Simulation summary

| compound | space group | system | method | remark | engineering tensile strain at the peak stress [%] |
|---|---|---|---|---|---|
| aluminum oxide | #167 | corundum structure, uniaxial tension along [0001], all other stress components relaxed | RPBE | not checked against measurements; in r2SCAN an instability sets in before the peak | 17.5 |
| gallium(III) oxide | #12 | monoclinic β-gallia structure with a > c > b and β = 104°, tensile loading in the [101] direction, all other stresses zero | r2SCAN | not checked against measurements | 10.9 |
| indium | #139 | body-centred tetragonal structure, in tension along [110], other stresses relaxed | PBEsol | not checked against measurements; in r2SCAN the structure is unstable, or nearly so, even before it's strained; so low a stress is rough, and there may be a later peak; the functionals may not fail in the same way; earlier instabilities weren't tested | 1.93 |
| molybdenum disilicide | #139 | C11b-type, [101] tensile loading, transverse and shear stresses relaxed | PBEsol | not checked against measurements; in r2SCAN an instability sets in before the peak | 15 |
| silicon carbide | #216 | [100] tensile deformation with full transverse and shear relaxation | RPBE | not checked against measurements | 32.5 |
| lithium tantalate | #161 | LiNbO3 structure, under uniaxial tensile stress along [0001] | r2SCAN | not checked against measurements; in r2SCAN an instability sets in before the peak | 20 |
| ruthenium aluminide | #221 | [221] tensile deformation with full transverse and shear relaxation | PBEsol | not checked against measurements; in r2SCAN an instability sets in before the peak | 17.5 |
| niobium metal | #229 | [100] tensile deformation with full transverse and shear relaxation | r2SCAN | not checked against measurements; in r2SCAN an instability sets in before the peak | 17.5 |
| ruthenium metal | #194 | [0001] tensile deformation with full transverse and shear relaxation | PBEsol | not checked against measurements; in r2SCAN an instability sets in before the peak | 17.5 |
| indium(III) phosphide | #216 | [221] tensile deformation with full transverse and shear relaxation | PBEsol | not checked against measurements | 20 |
| calcium fluoride | #225 | fluorite structure, uniaxial tension along [110], all other stress components relaxed | RPBE | not checked against measurements; in r2SCAN an instability sets in before the peak | 25 |
| nickel monoaluminide | #221 | [211] tensile deformation with full transverse and shear relaxation | r2SCAN | not checked against measurements | 21.9 |
| titanium disilicide | #70 | C54-type structure, setting with b < a < c, [010] tensile loading, remaining stresses relaxed to zero | r2SCAN | not checked against measurements | 20 |
| STO | #221 | cubic perovskite structure, in tension along [110], other stresses relaxed | RPBE | not checked against measurements; in r2SCAN the structure is unstable, or nearly so, even before it's strained; earlier instabilities weren't tested | 40 |
| PtAl2 | Fm-3m | fluorite-type structure, in tension along [110], other stresses relaxed | r2SCAN | not checked against measurements; in r2SCAN an instability sets in before the peak; the crystal gives way abruptly | 21.9 |
| silicon dioxide | #152 | low-quartz structure, tension ∥ [10-11], all other σij = 0 | PBEsol | not checked against measurements; the indices depend on the axes' setting, which may be turned 180° about c from the usual one | 32.5 |
| tantalum metal | #229 | [100] tensile deformation with full transverse and shear relaxation | RPBE | not checked against measurements | 16.6 |
| Mo | Im-3m | in tension along [111], other stresses relaxed | RPBE | not checked against measurements; in r2SCAN an instability sets in before the peak | 22.5 |
| rhodium metal | #225 | [210] tensile deformation with full transverse and shear relaxation | r2SCAN | not checked against measurements | 10 |
| Pd | Fm-3m | in tension along [110], other stresses relaxed | RPBE | not checked against measurements | 10 |
| W | Im-3m | in tension along [110], other stresses relaxed | RPBE | not checked against measurements; in r2SCAN an instability sets in before the peak | 27.5 |
| LiNbO3 | R3c | LiNbO3-type structure, in tension along [10-11], other stresses relaxed | r2SCAN | not checked against measurements; the structure may change to another form before the highest stress; in r2SCAN an instability sets in before the peak | 20 |
| carbon | #194 | graphitic phase, under uniaxial tensile stress along [0001] | rev-vdW-DF2 | not checked against measurements | 15 |
| tungsten disilicide | #139 | C11b-type, [110] tensile loading, transverse and shear stresses relaxed | RPBE | not checked against measurements; in r2SCAN an instability sets in before the peak | 22.5 |
| TaN | Fm-3m | in tension along [111], other stresses relaxed | PBEsol | not checked against measurements; in r2SCAN the structure is unstable, or nearly so, even before it's strained; another distortion may set in much earlier; earlier instabilities weren't tested | 52.5 |
| germanium | #227 | [111] tensile deformation with full transverse and shear relaxation | r2SCAN | not checked against measurements | 17.5 |
| NiSi | Pnma | MnP-type structure, axes b < a < c, in tension along [001], other stresses relaxed | RPBE | not checked against measurements; the functionals may not fail in the same way; not well converged with the k-mesh, so an early peak may not be real | 14.4 |
| copper | #225 | [210] tensile deformation with full transverse and shear relaxation | RPBE | not checked against measurements | 7.5 |
| silicon | #227 | [221] tensile deformation with full transverse and shear relaxation | PBEsol | not checked against measurements | 20 |
| HfO2 | P21/c | baddeleyite structure, axes a < b < c, β = 100°, in tension along [010], other stresses relaxed | PBEsol | not checked against measurements | 11.2 |
| aluminum arsenide | #216 | [100] tensile deformation with full transverse and shear relaxation | r2SCAN | not checked against measurements | 35 |
| titanium mononitride | #225 | [100] tensile deformation with full transverse and shear relaxation | PBEsol | not checked against measurements; in r2SCAN an instability sets in before the peak | 15 |